{"formula": "polar o-phase HfO2 with Zr on 50% of cation sites, the dopants occupying neighbouring cation planes one after another, perpendicular to the Pca2_1 c axis", "case": "stress-free, Hf16Zr16O64 cell, single domain, axis 1 the long one and 3 along the polarization as counted from fluorite", "xc": "HSE06", "remark": "not checked against measurements", "piezoelectric constant e33 [C/m²]": -1.35, "piezoelectric constant e31 [C/m²]": -1.91, "piezoelectric constant e32 [C/m²]": -1.58, "piezoelectric constant e15 [C/m²]": -0.31, "piezoelectric constant e24 [C/m²]": 0.60}
{"formula": "polar Pca2₁ HfO2 with cation-site fractions of 6.25% La and 6.25% Ta", "case": "(001) film at 0% biaxial strain, one quasi-random Hf28La2Ta2O64 cell, single domain, axis 1 the long one and 3 along the polarization as counted from fluorite", "xc": "r2SCAN", "remark": "not checked against measurements", "piezoelectric constant e33 [C/m²]": -1.45, "piezoelectric constant e31 [C/m²]": -2.19, "piezoelectric constant e32 [C/m²]": -1.48, "piezoelectric constant e15 [C/m²]": -0.34, "piezoelectric constant e24 [C/m²]": 0.65}
{"formula": "Pca2₁ Hf0.5Zr0.5O2 with 6.25% Sc on cation sites, compensated by vacancies on 1.56% of O sites", "case": "(111) film at -1% biaxial strain, one quasi-random Hf15Zr15Sc2O63 cell, single domain, axis 1 the long one and 3 along the polarization as counted from fluorite", "xc": "PBEsol", "remark": "not checked against measurements", "piezoelectric constant e33 [C/m²]": -1.34, "piezoelectric constant e31 [C/m²]": -1.03, "piezoelectric constant e32 [C/m²]": -1.45, "piezoelectric constant e15 [C/m²]": -0.15, "piezoelectric constant e24 [C/m²]": 0.72}
{"formula": "Al–Si co-doped polar o-phase ZrO2 (Pca2_1) with Al on 6.25% and Si on 3.12% of cation sites, compensated by vacancies on 1.56% of O sites", "case": "stress-free, one quasi-random Zr29Al2SiO63 cell, single domain, axis 1 the long one and 3 along the polarization as counted from fluorite", "xc": "PBEsol", "remark": "not checked against measurements; the polar phase is strongly distorted", "piezoelectric constant e33 [C/m²]": -1.40, "piezoelectric constant e31 [C/m²]": -1.07, "piezoelectric constant e32 [C/m²]": -1.68, "piezoelectric constant e15 [C/m²]": -0.29, "piezoelectric constant e24 [C/m²]": 0.97}
{"formula": "wurtzite AlN with Mg on 8.33% of the cation sites and Zr on 8.33% of the cation sites", "case": "(0001) film at 0% biaxial strain, one quasi-random Al40Mg4Zr4N48 cell, single domain", "xc": "r2SCAN+rVV10", "remark": "not checked against measurements", "piezoelectric constant e33 [C/m²]": 1.92, "piezoelectric constant e31 [C/m²]": -0.67, "piezoelectric constant e15 [C/m²]": -0.33, "substrate-clamped piezoelectric coefficient (e31,f) [C/m²]": -1.40}
{"formula": "Pca2₁ HfO2 with 3.12% Ca on cation sites, compensated by vacancies on 1.56% of O sites", "case": "(001) film at -3% biaxial strain, one quasi-random Hf31CaO63 cell, single domain, axis 1 the long one and 3 along the polarization as counted from fluorite", "xc": "r2SCAN+rVV10", "remark": "not checked against measurements; functionals disagree widely", "piezoelectric constant e33 [C/m²]": -0.48}
{"formula": "wz-GaN:Sr,Si with 4.17% Sr and 4.17% Si as percentages of all cation sites", "case": "stress-free, one quasi-random Ga44Sr2Si2N48 cell, single domain", "xc": "r2SCAN", "remark": "not checked against measurements", "piezoelectric constant e33 [C/m²]": 0.71, "piezoelectric constant e31 [C/m²]": -0.37, "piezoelectric constant e15 [C/m²]": -0.31, "substrate-clamped piezoelectric coefficient (e31,f) [C/m²]": -0.56}
{"formula": "wurtzite GaN with 50% In on the cation sublattice", "case": "stress-free, one quasi-random Ga24In24N48 cell, single domain", "xc": "HSE06", "remark": "not checked against measurements", "piezoelectric constant e33 [C/m²]": 1.01, "piezoelectric constant e31 [C/m²]": -0.49, "piezoelectric constant e15 [C/m²]": -0.34, "substrate-clamped piezoelectric coefficient (e31,f) [C/m²]": -0.81}
{"formula": "wurtzite AlN with 16.7% B on the cation sublattice", "case": "(0001) film at -1% biaxial strain, one quasi-random Al40B8N48 cell, single domain", "xc": "PBEsol", "remark": "not checked against measurements; functionals disagree widely", "piezoelectric constant e33 [C/m²]": 1.05}
{"formula": "polar orthorhombic (Pca21) HfO2 with Gd on 6.25% of the cation sites and compensating vacancies on 1.56% of the O sites", "case": "(001) film at -3% biaxial strain, one quasi-random Hf30Gd2O63 cell, single domain, axis 1 the long one and 3 along the polarization as counted from fluorite", "xc": "r2SCAN+rVV10", "remark": "not checked against measurements; functionals disagree widely", "piezoelectric constant e33 [C/m²]": -0.71}
{"formula": "wurtzite AlN with Zr on 18.8% of the cation sites and compensating vacancies on 6.25% of the cation sites", "case": "stress-free, one quasi-random Al36Zr9N48 cell, single domain", "xc": "PBEsol", "remark": "not checked against measurements", "piezoelectric constant e33 [C/m²]": 2.11, "piezoelectric constant e31 [C/m²]": -0.57, "piezoelectric constant e15 [C/m²]": -0.31, "substrate-clamped piezoelectric coefficient (e31,f) [C/m²]": -1.61}
{"formula": "wurtzite AlN with Mg on 25% of the cation sites and Ta on 12.5% of the cation sites", "case": "(0001) film at -3% biaxial strain, one quasi-random Al30Mg12Ta6N48 cell, single domain", "xc": "LDA", "remark": "not checked against measurements", "piezoelectric constant e33 [C/m²]": 1.45, "piezoelectric constant e31 [C/m²]": -0.74, "piezoelectric constant e15 [C/m²]": -0.58, "substrate-clamped piezoelectric coefficient (e31,f) [C/m²]": -1.31}
{"formula": "wz-AlN:Sr,Sn with 12.5% Sr and 12.5% Sn as percentages of all cation sites", "case": "stress-free, one quasi-random Al36Sr6Sn6N48 cell, single domain", "xc": "LDA", "remark": "not checked against measurements", "piezoelectric constant e33 [C/m²]": 1.25, "piezoelectric constant e31 [C/m²]": -0.57, "piezoelectric constant e15 [C/m²]": -0.41, "substrate-clamped piezoelectric coefficient (e31,f) [C/m²]": -1.02}
{"formula": "columnar-ordered Y-substituted wurtzite AlN (Y on 8.33% of cation sites, filled columns parallel to the c axis)", "case": "stress-free, Al44Y4N48 cell, single domain", "xc": "r2SCAN+rVV10", "remark": "not checked against measurements", "piezoelectric constant e33 [C/m²]": 1.53, "piezoelectric constant e31 [C/m²]": -0.62, "piezoelectric constant e15 [C/m²]": -0.38, "substrate-clamped piezoelectric coefficient (e31,f) [C/m²]": -1.09}
{"formula": "Pca2₁ Hf0.5Zr0.5O2 with 3.12% Ba on cation sites, compensated by vacancies on 1.56% of O sites", "case": "(111) film at 0% biaxial strain, one quasi-random Zr16Hf15BaO63 cell, single domain, axis 1 the long one and 3 along the polarization as counted from fluorite", "xc": "PBEsol", "remark": "not checked against measurements", "piezoelectric constant e33 [C/m²]": -1.46, "piezoelectric constant e31 [C/m²]": -1.50, "piezoelectric constant e32 [C/m²]": -1.72, "piezoelectric constant e15 [C/m²]": -0.25, "piezoelectric constant e24 [C/m²]": 0.64}
{"formula": "wurtzite GaN with In on 8.33% of the cation sites", "case": "(0001) film at +2% biaxial strain, one quasi-random Ga44In4N48 cell, single domain", "xc": "LDA", "remark": "not checked against measurements", "piezoelectric constant e33 [C/m²]": 1.09, "piezoelectric constant e31 [C/m²]": -0.29, "piezoelectric constant e15 [C/m²]": -0.23, "substrate-clamped piezoelectric coefficient (e31,f) [C/m²]": -0.58}